YPdZn (space group P-62m), (10-10) surface, 12.5 Å film by WC (remark: doubtful: it includes the strain energy of another functional's geometry) → E_surf 1.7 J/m²
tetragonal ordered AlP0.5Sb0.5 (space group I-42d), (110) slab, 4.1-Å-thick slab by DFT-HSE06 → computed E_gap 2.5 eV
hexagonal ordered W0.8Mo0.2C (space group P-6m2) by vdW-DF2 → mean density of states in a window of roughly ±0.4 eV centred on EF 0.177 states/eV per atom
tetragonal MnLiSb (space group P4/nmm) by DFT-r2SCAN → length of lattice vector a 4.522 Å, cell parameter along the c axis 6.612 Å
hexagonal SnRhLu (space group P-62m), (10-10) slab, 13.0-Å-thick slab by DFT-PBEsol → E_surf 1.6 J/m²
rhombohedral Zn3CdSe3Te (space group R3m), In substituting for Cd (InCd), substitution level 1/4 by EV93 → computed maximum gap around the Fermi energy 1.127 eV, computed energy gap between occupied and unoccupied states 0.000 eV
monoclinic strontium pyrotantalate (space group C2/m), (110) slab, 11.2-Å-thick slab by DFT-PBEsol → computed E_gap 4.0 eV; vs measured: bulk Sr2Ta2O7 (Cmcm): band gap 4.6 eV (powder)
tetragonal CuLi2AsS4 (space group I-42m), Sb substituting for S (SbS), substitution level 1/20 by DFT-HSE06 → substitutional energy 2.2 eV
rhombohedral SnAl2CdO6 (space group R3), neutral Al-on-Sn antisite defect (AlSn), 40-site supercell, all Δμ = 0 relative to the elemental phases by TPSS (remark: doubtful: it includes the strain energy of another functional's geometry) → defect formation energy -1.2 eV
orthorhombic AgAu2Sr5 (space group Fmmm), Cu substituting for Au (CuAu) (site 2 of 2), substitution level 1/8 by HSE03 → mean density of states in a window of roughly ±0.4 eV centred on EF 0.569 states/eV per atom
rhombohedral NiSrH6 (space group R-3m) by BEEF-vdW (remark: doubtful: it includes the strain energy of another functional's geometry) → formation enthalpy -0.2 eV/atom
trigonal BiIn2NiPd (space group P3m1) by DFT-PBEsol → atomic volume 20 Å³ per atom